- Li<sub>6</sub>CaTe<sub>4</sub> (space group P4<sub>2</sub>/nmc): r²SCAN absolute CBM offset between spin channels 0.00 eV, energy separation to the next conduction band at the CBM 0.04 eV, minimum VB1–VB2 splitting over states near the VBM 0.00 eV, m<sub>h</sub>* along the lightest direction 1.52 m₀, effective hole mass m<sub>h</sub>* along the direction of largest mass 2.08 m₀, depth of the highest opposite-spin valence state below the valence band maximum 0.00 eV
- beryllium silicon nitride (BeSiN<sub>2</sub>) (space group Pca2<sub>1</sub>): a calculation of effective masses (r2SCAN on HSE06's structure, without spin-orbit coupling) absolute CBM offset between spin channels 0.00 eV, energy separation to the next conduction band at the CBM 0.78 eV, minimum VB1–VB2 splitting over states near the VBM 0.00 eV, m<sub>h</sub>* along the lightest direction 1.27 m₀, effective hole mass m<sub>h</sub>* along the direction of largest mass 2.51 m₀, depth of the highest opposite-spin valence state below the valence band maximum 0.00 eV